Crystal  Space group  System  Functional  Remark  Result
elementary step SiI$_3$OCH$_3$* → SiI$_2$OCH$_3$* + I* on the Si-terminated ZrSi$_2$(021) surface, axes c < a < b  -  -  r²SCAN+rVV10//rev-vdW-DF2  not checked against measurements  reaction energy at infinite separation of the adsorbed species -2.24 eV
monoclinic ZrO$_2$  -  (Cl$_{\mathrm{O}}$–Sr$_{\mathrm{Zr}}$) defect complex, charge -2, spin 1/2, on the O site with 3 Zr at a mean 2.09 Å, about C1 symmetry, nucleus: Cl with 2 Zr at 2.45 to 2.49 Å, 2 O at 2.60 to 2.68 Å and 1 Sr at 2.74 Å, part of the defect, 2.49 Å from the atom with the most spin  HSE06 hybrid DFT  -  N↑ − N↓ in the atom's Voronoi cell 0.013 electrons; N$_p$↑ − N$_p$↓ in the atom's PAW sphere -0.002 electrons; d-orbital spin population in the atom's PAW sphere 0.003 electrons
gaseous Mn(CO)  -  name: carbonylmanganese  G0W0@ωB97X-D3(BJ)//ωB97X-D3(BJ)  not checked against measurements  BE of occupied level 7 (levels counted from the highest, degeneracies grouped) 35.7 eV
(101) surface of α-cristobalite SiO$_2$ with 4.9 Q³ silanols/nm²  -  band of the skeletal bend at C bonded to O and Ru (mixed with the skeletal bend at Ru bonded to six C and O; the highest in wavenumber of 3 such; 2 modes per cell) at the reacting site after the step Ru(chd)(CO)3 → Ru(chd)(CO)2* + CO (chd = 1,3-cyclohexadiene), 1.6 nm² cell  r²SCAN+rVV10  the product may have lower forms  portion of the band attributable to the stated motion 38 %
zircon (ZrSiO$_4$)  -  (F$_{\mathrm{O}}$–N$_{\mathrm{O}}$) defect complex, in its lowest form at each charge  DD-r²SCAN  not checked against measurements  relaxation volume ΔV$_{rel}$ of the +1 charge state, Fermi energy at the valence band edge 3.8 Å³; relaxation volume at charge +1, Fermi level at the bottom of the conduction band 8.1 Å³
orthorhombic ordered Mg$_{0.5}$Zn$_{0.5}$O  No. 26  Ru$_{\mathrm{Mg}}$, an ordered alloy, in the growth that favours it most, with chemical potentials relative to the elements of 0 eV for Ru and -4.15 eV for Mg  r²SCAN with HSE06 band edges  the host itself is unstable; the chemical potentials are unsure; an unsure finite-size correction; not checked against measurements  E$_f$(q = +3, E$_F$ = E$_{VBM}$) -2.40 eV
SiH$_3$ on the CH$_3$-modified NbSi$_2$(10$\bar{1}$2) slab (silicon termination, initial CH$_3$ surface density 7.8 per nm²)  -  1.53 nm² cell  optB88-vdW//rev-vdW-DF2  the same calculation in rev-vdW-DF2 missed its lab check on clean surfaces; the surface itself rearranges; the layer rearranges into a higher form than its reference, and a lower one may exist; may include a further rebuilding of the surface  formation energy referenced to gas-phase SiH$_4$ and H$_2$ -0.23 eV; adsorption energy penalty vs. the clean surface (positive = weaker binding) 0.62 eV
hydroxylated monoclinic HfO2(-111), with 2.3 terminal OH, 2.3 bridging OH and 2.3 H2O per nm²  -  one impact of a neutral 50 eV Ar atom, incident along the normal, aimed at a point 0.1 Å from the highest Hf atom, on a line that passes 1.78 Å from O 1.0 Å below the top and 0.10 Å from Hf 2.1 Å below the top, slab at 0 K  RPBE on r²SCAN geometries  not checked against measurements; the pseudopotentials make the closest collision's repulsion too high; one trajectory, not a mean; too near zero to tell its sign  ΔE from the pre-impact slab and free projectile to the relaxed slab and everything that left it, at rest 0.05 eV
layered hexagonal (held flat) ZnO with Li on 8.33% of the cation sites and Al on 8.33% of the cation sites  -  stress-free, one quasi-random Zn40Li4Al4O48 cell  DFT (PBEsol)  the same calculation in HSE06 missed its lab check  calculated band gap E$_g$ (counting any defect levels) 0.99 eV
amorphous InGaZnO$_4$  -  In atom (neighbours O at 2.06, 2.22, 2.31 and 2.41 Å; H at 1.88 Å; nearest metal Ga at 3.28 Å; 1.77 Å from the defect) at an O vacancy with one H 2.9 Å away (charge 0; as H on metal; the missing O was bonded to 3 In and 1 Ga; the metals nearest to the vacant site are In at 1.8 Å, In at 2.2 Å, Ga at 2.2 Å, In at 3.4 Å and In at 3.6 Å)  HSE06 on r²SCAN geometries  a learned potential made the glass; it may ionize in a larger cell; this form is never the stable one in HSE06  N$_s$↑ − N$_s$↓ in the atom's PAW sphere 0.054 electrons; n$_p$↑ − n$_p$↓ within the atomic PAW sphere 0.046 electrons; d-orbital spin population in the atom's PAW sphere 0.009 electrons
the transition state of the gas-phase protolysis CrO2Cl2 + (CH3)2NNH2 → CrO2(CH3N(CH3)NH)Cl + HCl  -  singlet path  ωB97X-D3(BJ)  -  Cr···Cl separation in the bond undergoing cleavage 3.02 Å; Mayer bond order (MBO) of the Cr–Cl bond being broken 0.28; H···N separation in the bond undergoing cleavage 1.10 Å; Mayer bond order (MBO) of the H–N bond being broken 0.67; length of the forming Cr–N bond 1.97 Å; Mayer bond order between the bond-forming Cr and N atoms 1.06
hexagonal VN  No. 187  vacancy-mediated beryllium diffusion, on V's site, paired with a vacancy of V  PBEsol on r²SCAN geometries  not checked against measurements; a structure wasn't relaxed in its final electronic state  E$_b$(solute–vacancy), with E$_b$ > 0 for attraction 1.05 eV
ordered Hf$_{0.5}$Zr$_{0.5}$O$_2$  No. 7  (Mg$_{\mathrm{Hf}}$–V$_{\mathrm{O}}$) defect complex, an ordered alloy, in its lowest form at each charge  r2SCAN meta-GGA  not checked against measurements  relaxation volume ΔV$_{rel}$ of the -1 charge state, Fermi energy at the valence band edge 0.6 Å³; relaxation volume at charge -1, Fermi level at the bottom of the conduction band -1.5 Å³
reaction SiH$_4$* → SiH$_3$* + H* on Ru/Si-terminated CsCl-type RuSi(110) precovered with 13.4 O per nm²  -  0.97 nm² cell  RPBE//rev-vdW-DF2  the surface itself rearranges; the layer rearranges into a lower form than its reference; it may split as it lands; the layer has a lower arrangement that the search missed; counts from the reactant's rearranged layer; the top may be too high, as its layer is in a higher form than the reactant's; may include a further rebuilding of the surface; DFT didn't follow the whole path; an earlier saddle may be higher; the reactant is unbound in this method, so this means little  activation energy from the adsorbed reactant 0.97 eV
single antimony atom on the (100) face of palladium  -  -  transition-state theory on r²SCAN+rVV10 with PBEsol's prefactor  this method missed its lab check on barriers; the slab's magnetism may be an artefact  jump rate per path along the easiest diffusion direction at 25 °C 5.2e-09 s⁻¹; jump rate per path along the easiest diffusion direction at 100 °C 7.8e-05 s⁻¹; jump rate per path along the easiest diffusion direction at 250 °C 4.5 s⁻¹; jump rate per path along the easiest diffusion direction at 400 °C 2000 s⁻¹
additional phosphorus atom in the amorphous Ru$_{37}$Ta$_{37}$N$_{26}$ matrix  -  relaxed from the largest voids, mean over sites  RPBE on r²SCAN geometries  the same calculation in r2SCAN missed its lab check; a learned potential made the glass; single hops understate the barrier to diffusion  lowest hopping barrier (single jump) 1.24 eV; E$_{sol}$ at the saddle point of the easiest hop, referenced to bulk P 1.08 eV
gas-phase WO2Cl2 + (CH3)2NNH2 ⟶ WO2(CH3N(CH3)NH)Cl + HCl  -  -  ωB97X-D3(BJ)  -  r(W–N) for the bond formed in the first product 1.95 Å; BO_Mayer(W–N) of the new bond in product 1 1.28; Hirshfeld atomic charge of tungsten in product 1 0.73 e; length of the newly formed H–Cl bond in the second product 1.28 Å; MBO(H–Cl) for the new bond in the second product 0.99
gaseous Ru(NH2)2Cl2  -  -  PBE0-D3(BJ)//ωB97X-D3(BJ)  -  spin-state energy of the triplet with respect to the singlet 25.9 kJ mol⁻¹
bixbyite In2O3  Ia-3  C on O's site next to Mo on In's site, charge +3, on the In site with 6 O at 2.18 Å, atom: C with 1 O at 1.34 Å, 1 Mo at 1.82 Å and 1 In at 2.44 Å, part of the defect  r2SCAN meta-GGA  -  ground-state partial charge on carbon from Bader analysis -0.06 e
Mo(C$_6$H$_6$)$_2$* → Mo(cyclo[CCHCHCHCHCH])(C$_6$H$_6$)* + H* on Mo(321) with 10.8 NH per nm² already adsorbed  -  1.67 nm² cell  rev-vdW-DF2  this method missed its lab check on clean surfaces' barriers; an adsorbed state may be short-lived; it may split as it lands  activation energy from the adsorbed reactant 0.64 eV
otherwise clean GaN(11-20)  -  reaction N2H4(g) + C2H5* → N2H3* + C2H6(g) (exchange with a surface group; the molecule's H atom bonds to the surface group's C atom, and the rest of the molecule stays on the surface) at a surface Ga atom, a neighbouring N bears H, 1.14 nm² cell  rev-vdW-DF2//r²SCAN+rVV10  not checked against measurements  activation barrier from the adsorbed state 1.61 eV; relative energy of the transition state (zero = separated reactants) -0.32 eV; reverse activation energy from the adsorbed products 0.52 eV
H_i near the interfaces of ZrO$_2$ with a SiO$_2$ interlayer on Si(001)  -  1.0 Å into the amorphous ZrO2 from interface 3, the second interface of SiO2 with ZrO2, bonded to 1 O at charge +1, bonded to 2 Zr at charge -1  HSE06 hybrid DFT  one site in one model; the H stays a proton, with its electrons on the stack's own atoms; not converged with the cell's size; its depth differs with its charge; this method missed its lab check  effective U for charge state 0 -2.77 eV
4H-SiC  No. 186  (P$_{\mathrm{Si}}$–Ti$_{\mathrm{Si}}$) defect complex, 4H polytype, charge 0, spin 1/2, on the quasi-cubic site of Si and the quasi-cubic site of Si, about C1 symmetry, nucleus: Si with 4 C at 1.85 to 1.91 Å, 3.17 Å from the atom with the most spin  HSE06 hybrid DFT  the isotropic part lacks core polarization  ²⁹Si A-tensor principal component of least magnitude -28.3 MHz; middle principal silicon-29 HFC value by magnitude -28.3 MHz; ²⁹Si principal hyperfine coupling constant of largest magnitude -31.8 MHz
amorphous In-Ga-Zn-O (In:Ga:Zn = 1:4:1)  -  O atom (bonded to 2 Ga and 1 Zn; 2.67 Å from the defect) at an O vacancy holding one H (charge -1; as H on metal; the missing O was bonded to 1 In, 1 Ga and 1 Zn; nearest metals Ga at 1.5 Å, In at 1.8 Å, Zn at 2.3 Å, In at 3.4 Å and Ga at 3.6 Å)  HSE06 on r²SCAN geometries  such values missed their lab check; a learned potential made the glass; metals trap two of the electrons, and in HSE06 such forms are almost never as stable as charge +1  ¹⁷O quadrupolar coupling constant C_Q 5.37 MHz
α-Al$_2$O$_3$  -  (C$_{\mathrm{Al}}$–La$_{\mathrm{Al}}$) defect complex, charge +2, C1 symmetry, local vibrational mode: the highest of 3  r2SCAN meta-GGA  its lab check passed, but had no case like this  harmonic vibrational frequency shift on substituting ¹³C for the defect's ¹²C -42.0 cm⁻¹
SiClI adsorbed on the (010) surface of ScSi with mixed Sc/Si termination (lattice parameters c < a < b)  -  -  optB88-vdW//rev-vdW-DF2  the same calculation in rev-vdW-DF2 missed its lab check  reaction energy of formation from gaseous HCl, SiH$_4$, HI and H$_2$ -3.33 eV
distorted, bare (100) slab of cubic TaN  -  surface Ta atom (bonded to 5 N, and to Cl of the adsorbate; 0.7 Å below the adsorbate-free surface's top heavy atom; one of 2 alike) beside intact adsorbed WCl5, coverage 0.65 per nm²  r²SCAN ΔSCF on r²SCAN+rVV10 geometries  its lab check passed, but had no case like this; the thin slab distorts; the surface is metastable, as it has a lower form; the slab is probably too thin, so it may be 0.4 eV off; its calibration, in a metal, may not carry over  E$_B$(Ta 4f7/2) (E$_F$ = 0, calibrated to one experimental line) 24.04 eV
gas-phase dissociative ionization e⁻ + AlCl2(OSiMe3) → AlCl2 + OSiMe3⁺ (rearranged) + 2 e⁻  -  -  CCSD(T)//ωB97X-D3(BJ)  not checked against measurements  0 K thermochemical threshold energy 11.84 eV
anatase TiO2  I41/amd  Er on Ti's site, in the growth that favours it most, with chemical potentials relative to the elements of -8.29 eV for Er and -7.8 eV for Ti  r²SCAN with HSE06 band edges  the guest's 4f shell is frozen; not checked against measurements  E$_f$(q = +3, E$_F$ = E$_{VBM}$) 1.44 eV; E$_f$(q = +1, E$_F$ = E$_{VBM}$) 2.15 eV
gas-phase reaction Hf(CH3)2Cp2 + HOSiH2OSiH2OH → Hf(OSiH2OSiH2OH)(CH3)2Cp + CpH  -  path: direct proton transfer from the second OH; second reactant: a molecular model of a pair of neighbouring silanols; surface modeled: silica  PBE0-D3(BJ)//ωB97X-D3(BJ)  not checked against measurements; part of the path wasn't followed, so the barrier may be higher  H(TS) − ΣH(isolated starting reactants) at 298 K for step 2 of 2 on the singlet path 32.2 kJ mol⁻¹
a-Ga-Zn-O (cation ratio Ga:Zn = 1:5)  -  Ga atom (with a share of the trapped electrons; neighbours O at 1.85, 1.86 and 1.95 Å; nearest metal Zn at 2.45 Å; 1.65 Å from the defect) at an O vacancy (charge 0; the missing O was bonded to 1 Ga and 2 Zn; nearest metals Zn at 1.6 Å, Zn at 1.6 Å, Ga at 1.6 Å, Zn at 3.2 Å and Zn at 3.4 Å)  r²SCAN ΔSCF  not checked against measurements; a learned potential made the glass  Ga 2p binding energy relative to the average for gallium in the defect-free film -0.13 eV
MFM capacitor at 0 V (ferroelectric: Pca21 Hf$_{0.5}$Zr$_{0.5}$O$_2$ (111), both electrodes: Pt (111))  -  6 cation planes thick, ordered alloy, fcc Pt strained to fit the film, abrupt single-domain model, polarization counted from cubic fluorite, with 1/2 O removed and 1/2 N added for each outermost cation at its top interface, polarized toward the top interface  r²SCAN+rVV10  not checked against measurements; an electrode reconstructed  film-center-to-bulk ratio of out-of-plane polarization 94 %